First-principles data

We ran rev-vdW-DF2 on Ge2MnTe4 [R-3m] (+1.5% biaxial strain in the (0001) plane) (remark: doubtful) and found that its energy relative to the unstrained cell is 2.623 meV/atom.

When Ba$_3$Sn$_5$ [Cmcm, no. 63] (+3% biaxial strain in the (001) plane, other dimensions held) is calculated with DFT-r2SCAN, the energy relative to the unstrained cell is 12.74 meV/atom and the mean in-plane stress, positive in tension is 1.916 GPa.

We ran CHGNet 0.3.0 (machine-learned potential) on ZnN6 [C2] (+1.6% biaxial strain in the (010) plane) and found that its energy relative to the unstrained cell is 0.404 meV/atom and its mean in-plane stress, positive in tension is 0.237 GPa.

When ZrTi$_2$Pt$_3$Si$_3$ [P3m1, no. 156] (+2% biaxial strain in the (0001) plane) is calculated with PET-OMat-S+D3(BJ) (machine-learned potential), the energy relative to the unstrained cell is 12.86 meV/atom and the mean in-plane stress, positive in tension is 5.811 GPa.

When AgGaTe2 [I-42d] (-1% uniaxial strain along [110]) is calculated with CHGNet 0.3.0 (machine-learned potential) (remark: doubtful: it relaxed to a cell whose proportions differ from the given one's by over 8%), the energy relative to the unstrained cell is 0.034 meV/atom and the uniaxial stress, positive in tension is -0.038 GPa.

When CrIr$_3$ [P6$_3$/mmc, no. 194] (+0.75% uniaxial strain along [0001]) is calculated with DFT-PBEsol, the energy relative to the unstrained cell is 1.382 meV/atom and the uniaxial stress, positive in tension is 4.304 GPa.

When ordered In$_{0.4}$Ga$_{0.6}$As [Imm2, no. 44] (+3% biaxial strain in the (001) plane) is calculated with MACE-MPA-0 (machine-learned potential), the energy relative to the unstrained cell is 8.306 meV/atom and the mean in-plane stress, positive in tension is 1.724 GPa.

When Na$_2$O [Fd$\bar{3}$m, no. 227] (+1% biaxial strain in the (111) plane) is calculated with DFT (LDA), the energy relative to the unstrained cell is 0.531 meV/atom and the mean in-plane stress, positive in tension is 0.221 GPa.

We ran DFT (LDA) on Tl$_3$AsS$_3$ [R3m, no. 160] (+1.6% biaxial strain in the (0001) plane, other dimensions held) and found that its energy relative to the unstrained cell is 2.405 meV/atom and its mean in-plane stress, positive in tension is 1.011 GPa.

We ran DFT (LDA) on ordered GaSb$_{0.25}$As$_{0.75}$ [Cm, no. 8] (+3% uniaxial strain along [001], other dimensions held) and found that its energy relative to the unstrained cell is 8.014 meV/atom and its uniaxial stress, positive in tension is 3.498 GPa.

When HfTa [Pm$\bar{3}$m, no. 221] (-2.25% biaxial strain in the (001) plane) is calculated with DFT-PBEsol (remark: doubtful), the energy relative to the unstrained cell is 2.156 meV/atom.

When CdHg$_3$Zn$_3$Te$_7$ [R3m, no. 160] (-2.4% biaxial strain in the (0001) plane) is calculated with DFT-r2SCAN, the energy relative to the unstrained cell is 9.872 meV/atom and the mean in-plane stress, positive in tension is -2.023 GPa.